First-principles data

When the (0001) surface of C$_{2}$MgSi$_{2}$ (No. 194) is calculated with r2SCAN (remark: may be polar), the surface energy γ is 2.4 J m⁻².
When the (31$\bar{1}$) surface of CNZr$_{2}$ (No. 12) is calculated with r2SCAN, the surface energy γ is 1.6 J m⁻².
When AuNa$_{2}$P (No. 194) is calculated with HSE06, the enthalpy of formation is -0.4 eV per atom.
We ran r2SCAN+rVV10 on Al$_{2}$MgTe$_{4}$ (No. 121) and found that its modulus of elasticity in shear is 17 GPa and its Young's modulus E is 43 GPa.
When Hg$_{4}$K$_{3}$RbSb$_{4}$Se$_{2}$Te$_{10}$ (No. 1) is calculated with r2SCAN, the volume per atom is 36 Å^3/atom.
When Cu$_{2}$HgSiTe$_{4}$ (No. 82) is calculated with phonons at Γ and the response to a field (r2SCAN), the zero-frequency dielectric constant ε(0) given to AMSET is 16.6 and the effective POP energy is 11 meV.
When thallium arsenic selenide (No. 198) (temperature: 600, bands: hse06, carriers: holes, doping: 19) is calculated with strained cells' levels (r2SCAN, without spin-orbit coupling), the hole deformation potential is 1.4 eV.
When CMnPaSb (No. 129) is calculated with r2SCAN, the net magnetization is 0.0 μ_B/atom.
We ran r2SCAN on Br$_{7}$CsNd$_{2}$ (No. 36) and found that its density is 4.35 g/cc and its decomposition energy ΔE$_{d}$ (compound minus competing phases) is 16 meV atom⁻¹.
Experimentally, Cr2O3 (R-3c) has a band gap of 3.4 eV. We ran r2SCAN+DMFT at 600 K with no U on the anions on Cr2O3 (Pbcn) (double counting: following, bands: r2scan, kelvin: 600, wavelength: 633) and found that its E$_{g}$ (paramagnetic, DMFT optics) is 2.0 eV, its R(633 nm) from DMFT is 26 %, its DMFT absorption coefficient at 633 nm is 0.0 per μm, its photon energy at which an insulator's DMFT absorption coefficient reaches 5 μm⁻¹ is 2.1 eV and its fraction of incident solar energy absorbed by the 200 nm insulating layer in DMFT is 32 %.
Experimentally, Ga2O3 (β, C2/m) has a smallest direct gap of 4.9 eV (ARPES). When CaIrO3-type gallium oxide (No. 63) (NSP calculation) is calculated with r2SCAN+U, the calculated lowest direct bandgap is 2.34 eV.
When Mg$_{2}$NbO$_{6}$Sc (No. 146) (temperature: 300) is calculated with Boltzmann equation in PET-MAD, on a structure that the potential relaxed and DFT didn't, the Γ$_{4ph}$/Γ$_{total}$ of heat-carrying modes (300 K, BTE, ML potential) is 4.0 %, the Λ$_{50}$ at 300 K (phonon BTE, MLIP) is 34.1 nm, the a-axis lattice thermal conductivity at 300 K (BTE, machine-learned potential) is 7.16 W/m-K, the lattice thermal conductivity κ$_{b}$ at 300 K from BTE calculations with an ML potential is 7.16 W/m-K and the κ$_{L}$ along c at 300 K (MLIP-BTE) is 6.68 W/m-K.